## breaking of the Al-O bond by aqueous F⁻ in aluminum silicate modeled as the cluster Al(OH)$_2$(H$_2$O)-OSi(OH)$_3$, explicit solvation by 3 further H2O, 1 mol dm⁻³ etchant, mechanism in which the metal first coordinates the new ligand
ωB97M-V/SMD//B3LYP-D4 results
remark: this method missed its lab check; in ωB97M-V/SMD it lies below a neighboring minimum, so is no barrier from that side; includes the metal's uptake of water; the metal may hold too few waters; forms with a further bridge, which can be much lower, were left out
Gibbs free energy change from the isolated reactants to transition state 3 (aluminum–oxygen bond scission) at 25 °C: -11.7 kJ/mol

## aqueous reaction Si(OH)$_2$F-NHSiH$_3$ + OH⁻ (Si–N scission, SiN_x cluster model), with 3 extra explicit water molecules and 1 M etchant, via an associative route
DLPNO-CCSD(T)/CBS//B3LYP-D4 plus ωB97M-V/SMD solvation results
remark: this method missed its lab check; in ωB97M-V/SMD it lies below a neighboring minimum, so is no barrier from that side
free energy of the H-transfer transition state TS3 relative to the isolated reactants at 25 °C: 18.5 kJ/mol

## aqueous oxidation of the Si-P bond of SiH2(OH)-PH2 (a cluster model of phosphorus-doped silicon) by peracetic acid, 3 more waters included explicitly, 1 mol dm⁻³ etchant, oxidation proceeds stepwise
LC-ωPBE-D3(BJ)/SMD//B3LYP-D4 results
remark: this method missed its lab check; no saddle was found, so a constrained structure stands in for it
Gibbs free energy of TS3 (Si-O bond cleavage and H transfer) relative to the separated reactants at 25 °C: -279.2 kJ/mol

## aqueous cleavage of the Si-O bond of SiF2-O in the ring SiF2O(SiH2O)4 (a cluster model of SiO2) by HF2⁻, with 3 extra explicit water molecules and 1 M etchant, via an associative route
ωB97M-V/SMD//B3LYP-D4 results
remark: this method missed its lab check; in ωB97M-V/SMD it lies below a neighboring minimum, so is no barrier from that side
free energy of the H-transfer transition state TS3 relative to the isolated reactants at 25 °C: -17.1 kJ/mol

## reaction Ge(SiH$_3$)(OH)$_2$-H + F⁻ (Ge-H cleavage, aqueous, SiGe cluster model), with 3 extra explicit water molecules and 1 M etchant, via an associative route
r2SCAN-D4/SMD//B3LYP-D4 results
remark: this method missed its lab check; in ωB97M-V/SMD it lies below a neighboring minimum, so is no barrier from that side
free energy of the H-transfer transition state TS3 relative to the isolated reactants at 25 °C: 107.8 kJ/mol

## aqueous reaction Si(NHSiH$_3$)$_2$(NH$_2$)-NHSiH$_3$ + HF$_2$⁻ (Si–N scission, SiN_x cluster model), with 3 extra explicit water molecules and 1 M etchant, via an associative route
PBE0-D3(BJ)/SMD//B3LYP-D4 results
remark: this method missed its lab check; in ωB97M-V/SMD it lies below a neighboring minimum, so is no barrier from that side
free energy of the H-transfer transition state TS3 relative to the isolated reactants at 25 °C: 41.2 kJ/mol

## the aqueous cleavage of the Si-Ge bond of Si(GeH3)2(OH)-GeH3 (a cluster model of SiGe) by HF2⁻, 3 further explicit waters, etchant at 1 mol/L, associative path
ωB97M-V/SMD//B3LYP-D4 results
remark: this method missed its lab check; in ωB97M-V/SMD it lies below a neighboring minimum, so is no barrier from that side
free energy of the H-transfer transition state TS3 relative to the isolated reactants at 25 °C: 59.1 kJ/mol

## cleavage of the Si–Ge bond by HF in water for the SiH(GeH$_3$)(OH)-GeH$_3$ cluster model of SiGe, with 3 extra explicit water molecules and 1 M etchant, via an associative route
r2SCAN-D4/SMD//B3LYP-D4 results
remark: this method missed its lab check; in ωB97M-V/SMD it lies below a neighboring minimum, so is no barrier from that side
G(TS3, 2 H transfers) − ΣG(isolated reactants) at 25 °C: 38.7 kJ/mol

## H$_3$PO$_4$-mediated Si–N bond hydrolysis in Si(NH$_2$)$_3$–NHSi(CH$_3$)$_3$ (SiCN cluster model) in water, with 3 extra explicit water molecules and 1 M etchant, via an associative route
r2SCAN-D4/SMD//B3LYP-D4 results
remark: this method missed its lab check; in ωB97M-V/SMD it lies below a neighboring minimum, so is no barrier from that side
free energy of the H-transfer transition state TS3 relative to the isolated reactants at 25 °C: -74.1 kJ/mol

## the aqueous cleavage of the Si-O bond of SiF3-OSiF3 (a cluster model of SiO2) by HF, 3 further explicit waters, etchant at 1 mol/L, associative path
LC-ωPBE-D3(BJ)/SMD//B3LYP-D4 results
remark: this method missed its lab check; no saddle was found, so a constrained structure stands in for it
Gibbs free energy of TS3 (Si-O bond cleavage and H transfer) relative to the separated reactants at 25 °C: 6.4 kJ/mol

## aqueous-phase scission of the silicon–oxygen bond in SiF$_3$-OSi(OH)$_3$ (a molecular model for SiO$_2$) by the H$_2$F$_3$⁻ ion, with 3 extra explicit water molecules and 1 M etchant, via an associative route
ωB97M-V/SMD//B3LYP-D4 results
remark: this method missed its lab check; in ωB97M-V/SMD it lies below a neighboring minimum, so is no barrier from that side
free energy of the H-transfer transition state TS3 relative to the isolated reactants at 25 °C: -30.3 kJ/mol

## acetic acid-induced Ga–As scission in Ga(OH)$_2$(H$_2$O)-AsH$_2$ (a cluster mimicking GaAs) in aqueous medium, explicit solvation by 3 further H2O, 1 mol dm⁻³ etchant, mechanism in which the metal first coordinates the new ligand
LC-ωPBE-D3(BJ)/SMD//B3LYP-D4 results
remark: this method missed its lab check; in ωB97M-V/SMD it lies below a neighboring minimum, so is no barrier from that side; includes the metal's uptake of water; the metal may hold too few waters
Gibbs free energy change from the isolated reactants to transition state 3 (gallium–arsenic bond scission) at 25 °C: 2.7 kJ/mol

## reaction of the SiO$_2$ model cluster Si(OH)$_2$F-OSi(OH)$_3$ with two molecules of HF in water that breaks the Si–O bond, 3 additional explicit water molecules, 1 M preassociated etchant, associative pathway
ωB97M-V/C-PCM//B3LYP-D4 results
remark: this method missed its lab check; in ωB97M-V/SMD it lies below a neighboring minimum, so is no barrier from that side
Gibbs free energy change from the isolated reactants to transition state 3 (silicon–oxygen bond scission) at 25 °C: 43.0 kJ/mol

## aqueous cleavage of the Si-O bond of Si(OH)3-OH by HF with HCl, 3 additional explicit water molecules, 1 M preassociated etchant, associative pathway
DLPNO-CCSD(T)/CBS//B3LYP-D4 plus ωB97M-V/SMD solvation results
remark: this method missed its lab check
Gibbs free energy change from the isolated reactants to transition state 3 (silicon–oxygen bond scission) at 25 °C: 10.4 kJ/mol
G(product complex) − G(separated reactants) at 25 °C: -19.8 kJ/mol

## reaction of SiH$_3$-OH with the HF$_2$⁻ ion in water that breaks the Si-O bond, with 3 extra explicit water molecules and 1 M etchant, via an associative route
ωB97M-V/C-PCM//B3LYP-D4 results
remark: this method missed its lab check; no saddle was found, so a constrained structure stands in for it
Gibbs free energy change from the isolated reactants to transition state 3 (silicon–oxygen bond scission) at 25 °C: 35.7 kJ/mol

## aqueous reaction Zr(OH)$_3$-OSi(OH)$_3$ + HCl (Zr–O cleavage, Zr silicate cluster model), 3 extra explicit H2O, [preassociated etchant] = 1 M, via initial coordination of the entering group to the metal
LC-ωPBE-D3(BJ)/SMD//B3LYP-D4 results
remark: this method missed its lab check; the vibrations don't confirm a saddle; includes the metal's uptake of water; the metal may hold too few waters; forms with a further bridge, which can be much lower, were left out
Gibbs free energy change from the isolated reactants to transition state 3 (zirconium–oxygen bond scission) at 25 °C: -6.1 kJ/mol

## the aqueous cleavage of the Ge-O bond of Ge(OH)2F-OGe(OH)3 (a cluster model of GeO2) by HF with H3O⁺, 3 further explicit waters, etchant at 1 mol/L, its parts already together, associative path
ωB97M-V/C-PCM//B3LYP-D4 results
remark: this method missed its lab check; no saddle was found, so a constrained structure stands in for it
Gibbs free energy change from the isolated reactants to transition state 3 (germanium–oxygen bond scission) at 25 °C: 29.0 kJ/mol

## Si–O bond cleavage in Si(OH)$_2$F-OSiH$_3$ (SiO$_2$ cluster model) by HF with HCl in aqueous solution, 3 additional explicit water molecules, 1 M preassociated etchant, associative pathway
ωB97M-V/SMD//B3LYP-D4 results
remark: this method missed its lab check; in ωB97M-V/SMD it lies below a neighboring minimum, so is no barrier from that side
Gibbs free energy change from the isolated reactants to transition state 3 (silicon–oxygen bond scission) at 25 °C: 29.8 kJ/mol

## the aqueous cleavage of the Si-O bond of Si(CH=CH2)(OH)2-OSiH3 (a cluster model of a low-k film or a silane's monolayer) by HF with H3O⁺, 3 further explicit waters, etchant at 1 mol/L, its parts already together, associative path
LC-ωPBE-D3(BJ)/SMD//B3LYP-D4 results
remark: this method missed its lab check; in ωB97M-V/SMD it lies below a neighboring minimum, so is no barrier from that side
Gibbs free energy change from the isolated reactants to transition state 3 (silicon–oxygen bond scission) at 25 °C: 46.1 kJ/mol

## Si–O bond cleavage in Si(OSiH$_3$)$_2$(OH)-OSiH$_3$ (SiO$_2$ cluster model) by HF with HCl in aqueous solution, 3 additional explicit water molecules, 1 M preassociated etchant, associative pathway
LC-ωPBE-D3(BJ)/SMD//B3LYP-D4 results
remark: this method missed its lab check; in ωB97M-V/SMD it lies below a neighboring minimum, so is no barrier from that side; a structure keeps a stray imaginary mode
free energy of the H-transfer transition state TS3 relative to the isolated reactants at 25 °C: 43.9 kJ/mol

## the aqueous cleavage of the Si-N bond of Si(NHSiH3)2(OH)-NHSiH3 (a cluster model of silicon nitride) by OH⁻, 3 further explicit waters, etchant at 1 mol/L, associative path
ωB97M-V/C-PCM//B3LYP-D4 results
remark: this method missed its lab check; in ωB97M-V/SMD it lies below a neighboring minimum, so is no barrier from that side
Gibbs free energy change from the isolated reactants to transition state 3 (silicon–nitrogen bond scission) at 25 °C: 44.4 kJ/mol

## combined attack of HF(aq) and H$_3$O⁺(aq) that cleaves the Si–N bond in silicon nitride modeled as the cluster Si(NH$_2$)$_2$F-NHSiH$_3$, 3 additional explicit water molecules, 1 M preassociated etchant, associative pathway
ωB97M-V/C-PCM//B3LYP-D4 results
remark: this method missed its lab check; in ωB97M-V/SMD it lies below a neighboring minimum, so is no barrier from that side
free energy of the H-transfer transition state TS3 relative to the isolated reactants at 25 °C: -101.6 kJ/mol

## combined attack of HF(aq) and H$_3$O⁺(aq) that cleaves the Si–N bond in silicon nitride modeled as the cluster Si(OH)F$_2$-NHSiH$_3$, 3 additional explicit water molecules, 1 M preassociated etchant, associative pathway
PBE0-D3(BJ)/SMD//B3LYP-D4 results
remark: this method missed its lab check; no saddle was found, so a constrained structure stands in for it
Gibbs free energy change from the isolated reactants to transition state 3 (silicon–nitrogen bond scission) at 25 °C: 0.4 kJ/mol

## cleavage of the Ga–As bond by H$_3$PO$_4$ in water for the Ga(OH)$_2$(H$_2$O)-AsH$_2$ cluster model of GaAs, explicit solvation by 2 further H2O, 1 mol dm⁻³ etchant, mechanism in which the metal first coordinates the new ligand
ωB97M-V/C-PCM//B3LYP-D4 results
remark: this method missed its lab check; in ωB97M-V/SMD it lies below a neighboring minimum, so is no barrier from that side; includes the metal's uptake of water; the metal may hold too few waters
Gibbs free energy change from the isolated reactants to transition state 3 (gallium–arsenic bond scission) at 25 °C: -6.2 kJ/mol

## the aqueous cleavage of the Ga-P bond of Ga(OH)2(H2O)-PH2 (a cluster model of GaP) by HF2⁻, 3 further explicit waters, etchant at 1 mol/L, a path on which the metal first binds the new group
r2SCAN-D4/SMD//B3LYP-D4 results
remark: this method missed its lab check; in ωB97M-V/SMD it lies below a neighboring minimum, so is no barrier from that side; includes the metal's uptake of water; the metal may hold too few waters
Gibbs free energy change from the isolated reactants to transition state 3 (gallium–phosphorus bond scission) at 25 °C: -17.3 kJ/mol

## aqueous reaction of H$_2$SO$_4$ with Si(NHSiH$_3$)$_2$(OH)–NHSiH$_3$ (a molecular model of silicon nitride) to cleave the Si–N linkage, 3 additional explicit water molecules, 1 M preassociated etchant, associative pathway
PBE0-D3(BJ)/SMD//B3LYP-D4 results
remark: this method missed its lab check
Gibbs free energy change from the isolated reactants to transition state 3 (silicon–nitrogen bond scission) at 25 °C: 14.4 kJ/mol
G(product complex) − G(separated reactants) at 25 °C: -41.6 kJ/mol

## the aqueous cleavage of the Si-O bond of SiF3-OSi(OH)2F (a cluster model of SiO2) by HF with H3O⁺, 3 further explicit waters, etchant at 1 mol/L, its parts already together, associative path
PBE0-D3(BJ)/SMD//B3LYP-D4 results
remark: this method missed its lab check; in ωB97M-V/SMD it lies below a neighboring minimum, so is no barrier from that side
free energy of the H-transfer transition state TS3 relative to the isolated reactants at 25 °C: 31.4 kJ/mol
Gibbs free energy of the fourth transition state (Si-O bond cleavage) relative to the separated reactants at 25 °C: 41.5 kJ/mol

## aqueous reaction Sn(OH)$_3$-OSi(OH)$_3$ + H$_3$PO$_4$ (Sn–O cleavage, Sn silicate cluster model), explicit solvation by 3 further H2O, 1 mol dm⁻³ etchant, mechanism in which the metal first coordinates the new ligand
PBE0-D3(BJ)/SMD//B3LYP-D4 results
remark: this method missed its lab check; the vibrations don't confirm a saddle; includes the metal's uptake of water; the metal may hold too few waters; forms with a further bridge, which can be much lower, were left out
Gibbs free energy change from the isolated reactants to transition state 3 (tin–oxygen bond scission) at 25 °C: -17.0 kJ/mol

## the aqueous cleavage of the Sn-O bond of Sn(CH3)(OH)2-OSn(OH)2CH3 (a cluster model of a tin-oxo resist) by two HF, 3 further explicit waters, etchant at 1 mol/L, its parts already together, a path on which the metal first binds the new group
PBE0-D3(BJ)/SMD//B3LYP-D4 results
remark: this method missed its lab check; no saddle was found, so a constrained structure stands in for it; includes the metal's uptake of water; the metal may hold too few waters; forms with a further bridge, which can be much lower, were left out
G(TS3, Sn-F forming) − G(separated reactants) at 25 °C: -16.7 kJ/mol

## the aqueous cleavage of the Si-N bond of Si(CH2SiH3)(OH)2-NHSiH3 (a cluster model of SiCN) by F⁻, 3 further explicit waters, etchant at 1 mol/L, associative path
r2SCAN-D4/SMD//B3LYP-D4 results
remark: this method missed its lab check; in ωB97M-V/SMD it lies below a neighboring minimum, so is no barrier from that side
Gibbs free energy of TS3 (Si-N bond cleavage and H transfer) relative to the separated reactants at 25 °C: 49.5 kJ/mol

## aqueous-phase scission of the silicon–oxygen bond in Si(OH)$_3$-OSiH$_3$ (a molecular model for SiO$_2$) by the H$_2$PO$_4$⁻ ion, with 3 extra explicit water molecules and 1 M etchant, via an associative route
ωB97M-V/C-PCM//B3LYP-D4 results
remark: this method missed its lab check; in ωB97M-V/SMD it lies below a neighboring minimum, so is no barrier from that side
Gibbs free energy change from the isolated reactants to transition state 3 (silicon–oxygen bond scission) at 25 °C: 55.1 kJ/mol

## aqueous reaction Si(OH)F$_2$-NHSiH$_3$ + HF$_2$⁻ (Si–N scission, SiN_x cluster model), with 3 extra explicit water molecules and 1 M etchant, via an associative route
DLPNO-CCSD(T)/CBS//B3LYP-D4 plus ωB97M-V/SMD solvation results
remark: this method missed its lab check; no saddle was found, so a constrained structure stands in for it; in ωB97M-V/SMD it lies below a neighboring minimum, so is no barrier from that side
Gibbs free energy change from the isolated reactants to transition state 3 (silicon–nitrogen bond scission) at 25 °C: -12.5 kJ/mol